DFT results

When MoO₂Cl₂ on the bare RuAl(110) surface (adsorbed as the whole molecule, 1.00 per square nanometre) is calculated with vdW-DF2 (remark: partly dissociated, with a bond stretched by over 18%; at best metastable, as a reacted form is lower in r2SCAN+rVV10), the shortest interfacial Mo-Ru bond, adsorbate Mo to substrate Ru is 2.69 Å.

When F on O's site in amorphous In-Ga-Zn oxide (In:Ga:Zn = 1:1:2) (at an O site originally bonded to Zn at 1.98 Å, In at 2.11 Å, Zn at 2.13 Å, In at 2.21 Å) is calculated with DFT (r2SCAN) (remark: a learned potential made the glass; not checked against measurements; one site in one model; in a larger cell the conduction band may take its electrons), the (-1/+1) charge transition level below the CBM is -1.18 eV.

We ran LC-ωPBE-D3(BJ)/SMD//B3LYP-D4 on aqueous-phase Ge-O bond scission by HCl in the SiGe oxide model cluster Ge(OH)₂F-OSiH₃ (3 additional explicit water molecules, 1 M preassociated etchant, associative pathway) (remark: this method missed its lab check) and found that its ΔG‡ at 25 °C (maximum rise in G from the reactants or any prior minimum) is 32.9 kJ/mol and its log10 of the pseudo-first-order Eyring rate constant per bond in s⁻¹ at 25 °C and 1 mol/L preassociated etchant is 7.0.

We ran PBEsol on r²SCAN+rVV10 geometries on rocksalt-structured MgO (coherently strained (111) film, biaxial ε∥ = +1%, R-3m symmetry, referred to pseudocubic axes with c ≥ b ≥ a) (remark: this method missed its lab check) and found that its optical dielectric constant ε_opt (E ∥ a) is 3.17, its bb component of the electronic dielectric tensor is 3.17 and its ε∞ (E ∥ c) is 3.17.

When the reaction Mo(CO)6 → Mo(CO)5* + CO* (dissociative adsorption) on bare W(110) (1.13 nm² cell) is calculated with rev-vdW-DF2//r²SCAN+rVV10 (remark: r2SCAN+rVV10 missed its lab check on barriers; a barrierless path may exist; a lower path may exist), the Ea from the adsorbed state is -0.04 eV, the ETS relative to separated reactants is -4.48 eV, the backward reaction barrier is 0.64 eV and the overall reaction barrier, maximum energy rise from any state to a subsequent state is 0.00 eV.

When gaseous InCl2(OCH2CF3) (name: dichloro(2,2,2-trifluoroethoxo)indium) is calculated with ωB97X-D3(BJ), the E_ZPE is 1.355 eV.

We ran DFT (PBEsol) on lutetium-doped AlN, hexagonal BN-like polymorph with planarity enforced, 16.7% cation-site doping (epitaxially strained to the (0001) plane of the wurtzite phase at +1% biaxial strain, single Al₄₀Lu₈N₄₈ SQS) (remark: not checked against measurements) and found that its unit-cell edge length a is 3.246 Å and its c lattice parameter is 4.494 Å.

When the etch step (*N)2(*NH)Si(OH) + H2O(g) → (*N)2Si(OH)2···*NH2 (H2O adding across the Si-N back bond (to *NH), with a neighbouring group of the surface as the proton's relay) on β-Si₃N₄(0001) with a mixed termination of 6.0 OH nm⁻² and 6.0 NH nm⁻² (1.50 nm² surface cell) is calculated with r²SCAN+rVV10 (remark: not checked against measurements; the surface is metastable, as it has a lower form), the initial-state adsorption energy Ead (negative for binding) is -0.64 eV and the product energy relative to the separated reactants is 0.89 eV.

We ran HSE06 on r²SCAN geometries on an In atom (bonded to 5 O at 2.05 to 2.22 Å) in a-InGaZnO₄ (cooling rate 270 K/ps) (pristine structure from quench run 1) (remark: such values missed their lab check, which had only other elements; a learned potential made the glass) and found that its C_Q(¹¹⁵In) is -222 MHz.

We ran transition-state theory on optB88-vdW//r²SCAN+rVV10 on the reaction O-H* + BuCN → O-(BuCN·H)* (BuCN = pentanenitrile) on amorphous HfO₂ with 6.7 OH/nm² (supercell area 1.19 nm², p_gas = 10 Pa) (remark: r2SCAN+rVV10 missed its lab check on sticking probabilities; one patch of a glass that a learned potential made; the product can fall back, so it assumes a further step that takes 1 s) and found that its log10(r_net / s⁻¹) per site at 150 °C, competing reactions neglected is -6.0, its log10(r_net / s⁻¹) per site at 250 °C, competing reactions neglected is -5.8, its log10(r_net / s⁻¹) per site at 350 °C, competing reactions neglected is -7.3 and its log10(r_net / s⁻¹) per site at 450 °C, competing reactions neglected is -8.5.

When B on C's site next to a vacancy of C in 4H-SiC (P63mc) (4H polytype, charge 0, spin 1/2, on the quasi-cubic site of C and the quasi-cubic site of C, about C1 symmetry, nucleus: Si with 3 C at 1.86 to 1.92 Å, 3.01 Å from the atom with the most spin) is calculated with DD-PBE0 on HSE06 geometries, the ∫(ρ↑ − ρ↓) dV over the atom's Voronoi cell is 0.099 electrons.

We ran DFT (LDA) on rutile-structured TiO₂ ((100) film strained 25% of the way to the lattice of SnO2, space group Pnn2, the ideal rutile cell's axes, single domain at 0 K and fixed strain) (remark: the same calculation in r2SCAN+rVV10 missed its lab check; functionals disagree on how polar it is; the cell is polar, so this may be a frozen ferroelectric's response; undoped rutile TiO2 comes out much too soft) and found that its mean static relative permittivity is 473, its out-of-plane static dielectric constant is 226, its total (electronic + ionic) dielectric constant along a is 226, its static relative permittivity along the b axis is 363 and its c-axis static dielectric constant is 830.

When an I atom (bonded to Si, and to Si of the surface) of intact adsorbed SiH2I2 on bare NiSi (010) substrate (Pnma axes, b < a, c) (surface coverage 0.89 nm⁻²) is calculated with RPBE ΔSCF on r²SCAN+rVV10 geometries (remark: its lab check passed, but had no case like this; the thin slab distorts; the surface is metastable, as it has a lower form; partly dissociated, with a bond stretched by over 18%; at best metastable, as a reacted form is lower), the iodine 3d5/2 electron binding energy below the Fermi level after calibration against a single experimental peak is 619.90 eV.

When a freestanding 1.95 nm (001) film of tetragonal Si₂W (I4/mmm) ([110] transport at 300 K, 15 atomic layers, two Si-terminated surfaces with an as-cut outer Si–W interlayer distance of 1.29 Å) is calculated with DFT (r2SCAN) (remark: not checked against measurements), the ballistic conductance per unit width for a Fermi level shift of -0.2 eV is 8.78 G₀/nm, the ballistic conductance per unit width for a Fermi level shift of -0.1 eV is 6.22 G₀/nm, the ballistic conductance per unit width for a Fermi level shift of +0.1 eV is 6.23 G₀/nm and the ballistic conductance per unit width for a Fermi level shift of +0.2 eV is 7.75 G₀/nm.

We ran RPBE//r²SCAN+rVV10 on the etch step (*Ge)2(*GeH)SiF + HF(g) → (*Ge)2SiF2 + *GeH2 (HF breaking the Si-Ge dimer bond) on Si₀.₅Ge₀.₅(100)-(2×1), with one H on each dimer atom (one Si at the site coordinated before the step to F at 1.61 Å and Ge at 2.38, 2.39 and 2.45 Å, 1.22 nm² simulation cell) (remark: r2SCAN+rVV10 missed its lab check on barriers; one random arrangement of the alloy) and found that its Ea from the adsorbed state is 1.38 eV, its transition state energy with respect to the separated reactants is 1.32 eV and its backward reaction barrier is 2.19 eV.

We ran r²SCAN+rVV10 on the reaction [C6H6N]* + Hf(NMe2)4 → NMe2* + [C6H6N]Hf(NMe2)3 (Hf(NMe2)4 = tetrakis(dimethylamido)hafnium) at a full inhibitor layer of aniline (bound by aniline + OH* → C6H6N* + H2O; 4.2 per nm²), less one molecule per cell, on Cu2O(100) with 5.6 bridging OH per nm² (a model of copper's native oxide) (1.43 nm² cell) (remark: not checked against measurements; the separated products may be too high) and found that its reaction energy between isolated reactants and isolated products is 1.20 eV.

When oxygen vacancy near the a-HfO₂/a-In₃GaZn₂O₈ interface (6.0 Å into the amorphous HfO2 from interface 2, total charge +2, reaction: H in the O vacancy + H on a nearby anion → the vacancy + H2) is calculated with DFT (r2SCAN) (remark: one path at one site in one model; only H's modes are counted; not checked against measurements), the change in forward barrier height due to zero-point energy, for hydrogen is -0.154 eV, the zero-point correction to the forward migration or reaction barrier for ²H is -0.109 eV, the zero-point energy correction to the reverse barrier for hydrogen is -0.044 eV, the ZPVE correction to the reverse reaction barrier with D is -0.031 eV, the ZPE correction to the reaction energy (H) is -0.110 eV and the zero-point energy correction to the reaction energy, with deuterium is -0.078 eV.

When the bcc Mo Σ13 (510)[001] symmetric tilt grain boundary containing Nb (A = 0.76 nm² per solute) is calculated with DFT (PBEsol) (remark: the same calculation in r2SCAN missed its lab check), the segregation energy at the most stable site, relative to a substitutional site in bulk Mo (negative = favorable segregation) is -0.42 eV.

When the reaction Si-O + NH3 → Si-NH2 + H-O of one molecule with one Si-O bond in Si₂₈B₆P₄O₇₅ model of BPSG with three B and two P for every 14 Si (bond with the minimum transition-state energy among those sampled) is calculated with r²SCAN+rVV10 (remark: barely checked against measurements; the glass is a bond-switching model; probably about 0.2 eV too low, to judge by coupled cluster on molecules), the reaction barrier measured from the molecule's most stable state beside the bond is 0.64 eV.

We ran ωB97X-D3(BJ) on gaseous SiCl3(NH3)⁻ (singlet, in loosely held pieces, anion of: amminetrichlorosilicon) and found that its q_Hirshfeld(Si) is -0.02 e and its q_Hirshfeld per Cl atom is -0.29 e.

We ran DLPNO-CCSD(T)/CBS//B3LYP-D4 plus ωB97M-V/SMD solvation on the aqueous-phase reaction between SiHF(SiH₃)₂ and H₂O₂ forming H₂O and SiF(OH)(SiH₃)₂ (1 M in pure H2O, no dissociation, no explicit solvent waters) (remark: checked against only a few measurements) and found that its ΔG at 25 °C is -443.4 kJ/mol.

We ran DFT (r2SCAN) on an extra Ta atom in amorphous Ta4N5 (relaxed from the largest voids, mean over sites) (remark: this method missed its lab check; a learned potential made the glass; the glass settled further at some sites; single hops understate the barrier to diffusion) and found that its minimum single-hop barrier is 1.53 eV and its saddle-point solution energy of the lowest-barrier hop vs. bulk Ta is 1.70 eV.

When the gas-phase dissociative ionization e⁻ + TiCl(OMe)2 → Ti(OMe)2 + Cl⁺ + 2 e⁻ is calculated with CCSD(T)//ωB97X-D3(BJ) (remark: not checked against measurements), the thermochemical threshold Eth(0 K) is 17.90 eV.

We ran DFT (r2SCAN) on an aluminum-on-nickel antisite (AlNi) in B2 AlNi (remark: not checked against measurements) and found that its defect relaxation volume is 6.6 Å^3, its dE_f/dε for biaxial strain in the (001) plane, tension positive is -53 meV/% and its dE_f/dε (uniaxial stress ∥ [100], tensile ε > 0) is -16 meV/%.